Computed values

At the r²SCAN level, Au1 Fe2 Ni3 [P4/mmm, No. 123] (remark: doubtful: it relaxed to a cell whose proportions differ from the given one's by over 8%) shows a polycrystalline shear wave velocity of 1.878 km s⁻¹ and a Debye temperature ΘD from the average sound velocity of 274.0 K.
According to GGA-PBEsol, CdGa4As4S [R3m] has a computed minimum direct energy gap of 0.364 eV.